First-principles data

At the r²SCAN level, tetragonal IrCuIn4 in I4/mcm, no. 140 shows a number of electrons in occupied 5d states per Ir atom of 8.2, an iridium 5d band centre (filled states only, Fermi level at zero) of -2.71 eV, a number of electrons in occupied 3d states per Cu atom of 9.7, a copper 3d band centre (filled states only, Fermi level at zero) of -3.14 eV, a number of electrons in occupied 5s states per In atom of 1.1 and an indium 5s band centre (filled states only, Fermi level at zero) of -5.65 eV. At the r²SCAN level, hexagonal Ni6Ge2P in P-62m, no. 189 shows a number of electrons in occupied 3d states per Ni atom of 8.9, a nickel 3d band centre (filled states only, Fermi level at zero) of -2.57 eV, a number of electrons in occupied 4s states per Ge atom of 1.5, a germanium 4s band centre (filled states only, Fermi level at zero) of -10.23 eV, a number of electrons in occupied 4p states per Ge atom of 3.2 and a germanium 4p band centre (filled states only, Fermi level at zero) of -4.80 eV. At the r²SCAN level, hexagonal CaPdAl in P-62m, no. 189 shows a number of electrons in occupied 4d states per Pd atom of 9.5, a palladium 4d band centre (filled states only, Fermi level at zero) of -3.43 eV, a number of electrons in occupied 3p states per Al atom of 2.5 and an aluminum 3p band centre (filled states only, Fermi level at zero) of -2.59 eV. At the r²SCAN level, UFeAs in C2/m shows a number of electrons in occupied 6d states per U atom of 2.8, a number of electrons in occupied 5f states per U atom of 3.0, a uranium 5f band centre (filled states only, Fermi level at zero) of -1.39 eV, a number of electrons in occupied 3d states per Fe atom of 6.9, an iron 3d band centre (filled states only, Fermi level at zero) of -2.30 eV and a number of electrons in occupied 4s states per As atom of 1.4. At the r²SCAN level, tetragonal LaCoGaN in P4/nmm, no. 129 shows a number of electrons in occupied 4s states per Ga atom of 1.1, a gallium 4s band centre (filled states only, Fermi level at zero) of -6.86 eV, a number of electrons in occupied 4p states per Ga atom of 2.2, a gallium 4p band centre (filled states only, Fermi level at zero) of -3.32 eV, a number of electrons in occupied 2p states per N atom of 4.0 and a nitrogen 2p band centre (filled states only, Fermi level at zero) of -3.53 eV. According to r²SCAN, Rb3K4AgF8 in C2/m has a number of electrons in occupied 2p states per F atom of 5.8 and a centre of gravity of the occupied F 2p states with respect to the top of the valence band of -1.96 eV. According to r²SCAN, Sc3Ni2Ga in P4/mmm has a number of electrons in occupied 4p states per Ga atom of 2.5 and a gallium 4p band centre (filled states only, Fermi level at zero) of -2.49 eV. According to r²SCAN, rhombohedral Au2AlSn in R-3m, no. 166 has a number of electrons in occupied 5d states per Au atom of 9.6, a gold 5d band centre (filled states only, Fermi level at zero) of -5.00 eV, a number of electrons in occupied 3p states per Al atom of 2.2, an aluminum 3p band centre (filled states only, Fermi level at zero) of -4.28 eV, a number of electrons in occupied 5s states per Sn atom of 1.7 and a tin 5s band centre (filled states only, Fermi level at zero) of -6.91 eV. According to r2SCAN+rVV10, monoclinic Ba2Sn2S5 in C2/m, no. 12 has a number of electrons in occupied 5p states per Ba atom of 6.0, a barium 5p band centre (filled states only, Fermi level at zero) of -13.54 eV, a number of electrons in occupied 5s states per Sn atom of 1.5, a tin 5s band centre (filled states only, Fermi level at zero) of -7.22 eV, a number of electrons in occupied 5p states per Sn atom of 1.9 and a number of electrons in occupied 3p states per S atom of 4.9. At the r2SCAN+rVV10 level, orthorhombic Rb2AgNbTe4 in Fddd, no. 70 shows a number of electrons in occupied 5s states per Te atom of 1.8, a centre of gravity of the occupied Te 5s states with respect to the top of the valence band of -10.37 eV, a number of electrons in occupied 5p states per Te atom of 4.6 and a centre of gravity of the occupied Te 5p states with respect to the top of the valence band of -1.80 eV. At the r²SCAN level, Pd8Ge2As in Immm shows a number of electrons in occupied 4s states per As atom of 1.7, an arsenic 4s band centre (filled states only, Fermi level at zero) of -11.77 eV, a number of electrons in occupied 4p states per As atom of 3.3 and an arsenic 4p band centre (filled states only, Fermi level at zero) of -5.00 eV. According to r2SCAN+U+rVV10, monoclinic KV2Br8 in C2/m, no. 12 has a number of electrons in occupied 3p states per K atom of 6.0, a potassium 3p band centre (filled states only, Fermi level at zero) of -13.24 eV, a number of electrons in occupied 3d states per V atom of 3.5, a vanadium 3d band centre (filled states only, Fermi level at zero) of -2.42 eV, a number of electrons in occupied 4p states per Br atom of 5.4 and a bromine 4p band centre (filled states only, Fermi level at zero) of -2.52 eV. At the r²SCAN level, orthorhombic Sr2Pd6PTe in Pmmn, no. 59 shows a number of electrons in occupied 4d states per Pd atom of 9.4, a palladium 4d band centre (filled states only, Fermi level at zero) of -3.00 eV, a number of electrons in occupied 3p states per P atom of 3.7, a phosphorus 3p band centre (filled states only, Fermi level at zero) of -4.63 eV, a number of electrons in occupied 5s states per Te atom of 1.7 and a tellurium 5s band centre (filled states only, Fermi level at zero) of -12.95 eV. According to r²SCAN, hexagonal CaPdP in P-6m2, no. 187 has a number of electrons in occupied 4d states per Pd atom of 9.4, a palladium 4d band centre (filled states only, Fermi level at zero) of -3.34 eV, a number of electrons in occupied 3p states per P atom of 4.3 and a phosphorus 3p band centre (filled states only, Fermi level at zero) of -2.92 eV. According to r2SCAN+U, monoclinic Cu3Co(PO4)4 in Pm, no. 6 has a number of electrons in occupied 3d states per Cu atom of 9.0, a centre of gravity of the occupied Cu 3d states with respect to the top of the valence band of -2.79 eV, a number of electrons in occupied 3d states per Co atom of 6.8, a centre of gravity of the occupied Co 3d states with respect to the top of the valence band of -5.06 eV, a number of electrons in occupied 3p states per P atom of 1.0 and a centre of gravity of the occupied P 3p states with respect to the top of the valence band of -5.40 eV. At the r2SCAN+rVV10 level, rhombohedral Ti2Te3 in R-3, no. 148 shows a number of electrons in occupied 3d states per Ti atom of 2.9, a titanium 3d band centre (filled states only, Fermi level at zero) of -2.20 eV, a number of electrons in occupied 5s states per Te atom of 1.8, a tellurium 5s band centre (filled states only, Fermi level at zero) of -11.76 eV, a number of electrons in occupied 5p states per Te atom of 4.5 and a tellurium 5p band centre (filled states only, Fermi level at zero) of -3.43 eV.